LDA run on ScBN2 (Pmmn), on the lattice of AlBN2 (remark: doubtful: the gap is so narrow that the bands may be inverted) finished: me* = 0.64 m_0
PBEsol run on HLiO6Ta2 (R3, No. 146) finished: theoretical minimum direct energy gap = 3.625 eV
PBEsol run on AlGaNP (Pmm2, No. 25) finished: heat of formation = -0.5 eV per atom
PBE run on In2Ga2AlSb5 (Imm2), +3% biaxial strain in the (001) plane finished: largest Al–ligand distance in the first coordination shell = 2.742 Å, strain along the (001) plane normal = -2.949 %
PBE run on Hf2Ni (I4/mcm, No. 140) finished: electronic density of states near the Fermi level (within about 0.2 eV) = 0.945 states/eV per atom
LDA run on wurtzite OZn, [0001] axis strained uniaxially by -1.2% finished: E(ε) − E(0) = 0.679 meV atom⁻¹, tension-positive uniaxial stress = -1.511 GPa
HSE06@PBE run on GeO2Sn (P2_1/m, No. 11), in the CdSnO2 lattice finished: theoretical minimum direct energy gap = 1.656 eV
PBE run on NiPdRu6Si4 (Pm, No. 6) finished: a-axis length = 5.291 Å, cell parameter along the b axis = 4.010 Å, unit cell dimension c = 7.445 Å, density = 9.291 g/cc, average nearest-neighbor distance ⟨dNN⟩ = 2.440 Å, lattice parameter β (conventional cell) = 90.28 °
PET-MAD-S 1.6 (machine-learned potential) run on La2CdSnO6 (P21/c) finished: average volume per atom = 14 Å3/atom
PBE run on HfO6Sr2Zr (P4/mcc, No. 124), biaxially strained by +1.5% in the (001) plane, cell otherwise fixed finished: E(ε) − E(0) = 5.934 meV atom⁻¹, mean in-plane stress σ∥ (positive = tensile) = 4.567 GPa
MACE-MPA-0 (machine-learned potential) run on Ba2GaO6Ta (P4/mmm, No. 123) finished: G_Hill = 85.43 GPa, modulus of elasticity (Hill average) = 213.2 GPa, second-order elastic constant C11 = 274.6 GPa, second-order elastic constant C12 = 92.59 GPa, second-order elastic constant C13 = 93.40 GPa, second-order elastic constant C33 = 181.8 GPa
PW91 run on Au3Cu3Sn2 (R-3m, No. 166) finished: heat of formation = 0.1 eV per atom
PBEsol run on In5AlN6 (P31m) (remark: doubtful: the gap is so narrow that the bands may be inverted) finished: me* = 0.04 m_0
r²SCAN+D3(BJ) run on Nb2WMoSe8 (Pmm2), -2.25% uniaxial strain along [001] finished: E(ε) − E(0) = 5.671 meV atom⁻¹, tension-positive uniaxial stress = -3.725 GPa
EAM (force field) run on AlCoCu2 (P-3m1, No. 164), [0001] axis strained uniaxially by +0.75% finished: E(ε) − E(0) = 0.301 meV atom⁻¹, tension-positive uniaxial stress = 0.997 GPa
PBEsol run on Co3Cu3Sn2 (Amm2, No. 38) finished: electronic density of states near the Fermi level (within about 0.2 eV) = 0.900 states/eV per atom, spin polarization near the Fermi level = -36.10 %, largest on-site spin moment = 0.897 μ_B
SevenNet-0 (machine-learned potential) run on Co4GePb (P-6m2, No. 187) finished: heat of formation = 0.2 eV per atom
LAK run on BaFe2Se4 (P6322) finished: magnetization M = 0.0 μ_B/atom
PBEsol run on RbNaLi2Cl6 (Pmm2) finished: a-axis length = 4.815 Å, cell parameter along the b axis = 10.29 Å, unit cell dimension c = 4.675 Å, density = 2.401 g/cc, average nearest-neighbor distance ⟨dNN⟩ = 2.601 Å, distance from rubidium to the closest atom in its first coordination shell = 3.320 Å
HSE06 run on GeO8Si3 (Pmm2, No. 25) finished: theoretical band gap = 5.6 eV
PBEsol run on HfN4Zr3 (Pm-3m, No. 221), in the HfTi3N4 lattice finished: incompressibility = 528 GPa
LDA run on AsClI2Sb2 (Pmc2_1, No. 26) finished: me* = 0.42 m_0
PBEsol run on wurtzite InSb finished: incompressibility = 43 GPa [measured: InSb (zincblende, F-43m): bulk modulus 47 GPa]
HSEsol run on CoNi3O4 (Cmmm, No. 65), [001] axis strained uniaxially by +3% finished: magnetization M = 1.1 μ_B/atom